DFT results

Compound	Space group	Theory	Result
Br4Cl2Fe4O10PbSr6	P-4m2, tetragonal	r²SCANh	formation energy -2.34 eV/atom
In2NSc2	R-3m, rhombohedral	r2SCAN	resistivity at 300 K of a square wire 8 nm wide in r2SCAN, with any correction for spin-orbit coupling 24.1 μΩ cm; Drude lifetime of the electrons at 300 K in r2SCAN, with any correction for spin-orbit coupling 8.8 fs; phonon-limited resistivity at 77 K by Ziman's formula in r2SCAN, with any correction for spin-orbit coupling 3.54 μΩ cm; plasma energy in r2SCAN, with any correction for spin-orbit coupling 5.04 eV; rise of the phonon-limited resistivity with temperature at 300 K 0.377 % per K; ratio of the highest to the lowest resistivity by direction in r2SCAN, with any correction for spin-orbit coupling 5.35